At the r2SCAN+rVV10 level, a short-circuited capacitor of tetragonal P4mm KNbO$_{3}$(001) with Co-terminated CoAl(001) electrodes (16 cation planes thick, ending in NbO2 below and KO above, CsCl-type CoAl strained to fit the film, abrupt single-domain model, polarized toward the top interface, reached by spontaneous reversal from the opposite polarity, planes counted from the interface that the polarization points away from) (remark: not checked against measurements) shows a density of states at the Fermi level in cation plane 7 of 0.00024 per eV per cation, a density of states at the Fermi level in cation plane 8 of 4.6e-06 per eV per cation, a density of states at the Fermi level in cation plane 9 of 0.00016 per eV per cation, a density of states at the Fermi level in cation plane 10 of 6.6e-06 per eV per cation, a density of states at the Fermi level in cation plane 11 of 0.00072 per eV per cation and a density of states at the Fermi level in cation plane 12 of 4.3e-05 per eV per cation.

At the r2SCAN+rVV10 level, a short-circuited TiN(111)/Hf$_{0.5}$Zr$_{0.5}$O$_{2}$(001)/TiN(111) capacitor with a polar Pca2_1 film and Ti-terminated electrodes (8 cation planes thick, ordered alloy, rock-salt TiN strained to fit the film, single domain, polarization counted from cubic fluorite, with Ga in place of all the outermost cations and 1/2 O removed for each outermost cation at its top interface, polarized away from the top interface, planes counted from the interface that the polarization points away from) (remark: not checked against measurements; an interface reacted; the film became distorted at an interface) shows a density of states at the Fermi level in cation plane 7 of 0.036 per eV per cation and a density of states at the Fermi level in cation plane 8 of 0.30 per eV per cation.

According to r2SCAN+rVV10, a wurtzite-phase Al$_{0.67}$Sc$_{0.33}$N(0001) layer between two platinum (111) contacts held at the same potential (8 cation planes thick, ordered alloy with zigzag chains of the rarer cation, fcc Pt strained to fit the film, abrupt single-domain model, polarized from bottom to top, with one N vacancy in the outermost layer at the top interface, one per 55 Å², neutral cell, planes counted from the interface that the polarization points away from) (remark: not checked against measurements) has a density of states at the Fermi level in cation plane 7 of 0.0042 per eV per cation and a density of states at the Fermi level in cation plane 8 of 0.024 per eV per cation.

At the r2SCAN+rVV10 level, a wurtzite-phase Al$_{0.67}$Sc$_{0.33}$N(0001) layer between two molybdenum (110) contacts held at the same potential (8 cation planes thick, ordered alloy with zigzag chains of the rarer cation, bcc Mo strained to fit the film, single domain, with 1/3 O added for each outermost cation at its top interface, polarized away from the top interface, planes counted from the interface that the polarization points away from) (remark: not checked against measurements; an interface reacted) shows a density of states at the Fermi level in cation plane 7 of 0.011 per eV per cation and a density of states at the Fermi level in cation plane 8 of 0.052 per eV per cation.

At the r2SCAN+rVV10 level, a short-circuited Ru(0001)/wurtzite Al$_{0.67}$Sc$_{0.33}$N(0001)/Ru(0001) capacitor (8 cation planes thick, ordered alloy with zigzag chains of the rarer cation, hcp Ru strained to fit the film, abrupt single-domain model, polarized from bottom to top, with one N moved from the film's outermost layer into the electrode at the bottom interface, one per 83 Å², neutral cell, planes counted from the interface that the polarization points away from) (remark: not checked against measurements) shows a density of states at the Fermi level in cation plane 7 of 0.014 per eV per cation and a density of states at the Fermi level in cation plane 8 of 0.052 per eV per cation.

According to r2SCAN+rVV10, a short-circuited TiN(111)/ZrO$_{2}$(001)/TiN(111) capacitor with a polar Pca2_1 film and Ti-terminated electrodes (8 cation planes thick, rock-salt TiN strained to fit the film, abrupt single-domain model, polarization counted from cubic fluorite, with 1/2 O removed and 1/2 N added for each outermost cation at its top interface, polarized toward the top interface, planes counted from the interface that the polarization points away from) (remark: not checked against measurements) has a density of states at the Fermi level in cation plane 7 of 0.16 per eV per cation and a density of states at the Fermi level in cation plane 8 of 0.30 per eV per cation.

At the r2SCAN+rVV10 level, a shorted capacitor of polar (Pca21) Hf0.5Zr0.5O2 (001) between Au(111) electrodes (8 cation planes thick, ordered alloy, fcc Au strained to fit the film, abrupt single-domain model, polarization counted from cubic fluorite, polarized from bottom to top, with one O moved from the film's outermost layer into the electrode at the bottom interface, one per 79 Å², neutral cell, planes counted from the interface that the polarization points away from) (remark: not checked against measurements; an electrode reconstructed) shows a density of states at the Fermi level in cation plane 7 of 0.0034 per eV per cation and a density of states at the Fermi level in cation plane 8 of 0.054 per eV per cation.

At the r2SCAN+rVV10 level, a shorted PbZr$_{0.5}$Ti$_{0.5}$O$_{3}$-based FeCAP (P4mm phase, (001) orientation) with Au(001) electrodes (16 cation planes thick, ending in (Zr,Ti)O2 below and PbO above, ordered alloy, fcc Au strained to fit the film, abrupt single-domain model, polarized toward the top interface, planes counted from the interface that the polarization points away from) (remark: not checked against measurements) shows a density of states at the Fermi level in cation plane 7 of 1.3e-06 per eV per cation, a density of states at the Fermi level in cation plane 8 of 7.4e-08 per eV per cation, a density of states at the Fermi level in cation plane 9 of 6.4e-07 per eV per cation, a density of states at the Fermi level in cation plane 10 of 4.4e-07 per eV per cation, a density of states at the Fermi level in cation plane 11 of 1e-05 per eV per cation and a density of states at the Fermi level in cation plane 12 of 2.2e-05 per eV per cation.

According to r2SCAN+rVV10, a shorted KNbO$_{3}$-based FeCAP (P4mm phase, (001) orientation) with Rh(001) electrodes (16 cation planes, NbO$_{2}$-terminated bottom and KO-terminated top, fcc Rh electrodes strained to the film, abrupt single-domain model, P up after spontaneous switching from P down, planes numbered from the bottom interface) (remark: not checked against measurements) has a density of states at the Fermi level in cation plane 7 of 4.8e-05 per eV per cation, a density of states at the Fermi level in cation plane 8 of 5.9e-07 per eV per cation, a density of states at the Fermi level in cation plane 9 of 3.9e-05 per eV per cation, a density of states at the Fermi level in cation plane 10 of 1.1e-06 per eV per cation, a density of states at the Fermi level in cation plane 11 of 0.00035 per eV per cation and a density of states at the Fermi level in cation plane 12 of 1.1e-05 per eV per cation.

At the r2SCAN+rVV10 level, a shorted capacitor of polar (Pca21) Hf0.5Zr0.5O2 (001) between Mo(110) electrodes (8 cation planes thick, ordered alloy, bcc Mo strained to fit the film, abrupt single-domain model, polarization counted from cubic fluorite, polarized from bottom to top, with one added H atom between cation planes 7 and 8 from the bottom, one per 79 Å², neutral cell, planes counted from the interface that the polarization points away from) (remark: not checked against measurements) shows a density of states at the Fermi level in cation plane 7 of 0.0075 per eV per cation and a density of states at the Fermi level in cation plane 8 of 0.16 per eV per cation.

According to r2SCAN+rVV10, a shorted metal-ferroelectric-metal structure of Pca2_1 Hf$_{0.5}$Zr$_{0.5}$O$_{2}$(001) with W(110) as top and bottom electrodes (8 cation planes thick, ordered alloy, bcc W strained to fit the film, abrupt single-domain model, polarization counted from cubic fluorite, with Pt in place of the metal of the electrode's first plane at its top interface, polarized toward the top interface, planes counted from the interface that the polarization points away from) (remark: not checked against measurements; an electrode reconstructed) has a density of states at the Fermi level in cation plane 7 of 0.0049 per eV per cation and a density of states at the Fermi level in cation plane 8 of 0.12 per eV per cation.